Formula	Symmetry	System	Method	Largest on-site spin moment [μ_B]
VF₃ (vanadium fluoride)	R3̄c, #167	-	PBEsol	1.867
HfVO₄ (hafnium vanadium oxide)	-	film with its surfaces parallel to the (110) planes, about 7 Å thick ({100} on the underlying tetragonal axes)	HSE06	0.980